formula, case, method, remark, result
gaseous AsMe(SiMe3), name: methyl(trimethylsilyl)arsenic, ωB97M-V//ωB97X-D3(BJ), not checked against measurements, adiabatic ionization energy (the cation is rearranged) 7.17 eV
gaseous Te(NH2)(NHtBu), name: amido(tert-butylamido)tellurium, PBE0-D3(BJ)//ωB97X-D3(BJ), not checked against measurements; the ion is at best metastable, adiabatic ionization energy 7.09 eV
gaseous ZnBr2, name: zinc dibromide, r²SCAN-D4//ωB97X-D3(BJ), "not checked against measurements; this method's vertical and adiabatic electronic energies are in an impossible order, so at least one is poor", adiabatic ionization energy 10.38 eV
gaseous Mn(EtCp)(OH), name: (ethylcyclopentadienyl)(hydroxo)manganese, B2GP-PLYP-D3(BJ)//ωB97X-D3(BJ), not checked against measurements; spin-contaminated, adiabatic ionization energy 7.66 eV
gaseous Co(SiH3)(CO), name: carbonyl(silyl)cobalt, PBE0-D3(BJ)//ωB97X-D3(BJ), not checked against measurements, adiabatic ionization energy (the cation is rearranged) 7.60 eV
gaseous FeCpH(CO), name: carbonyl(cyclopentadienyl)hydridoiron, ωB97M-V//ωB97X-D3(BJ), "not checked against measurements; unsure, as CCSD(T) disagrees", adiabatic ionization energy (the cation is rearranged) 6.90 eV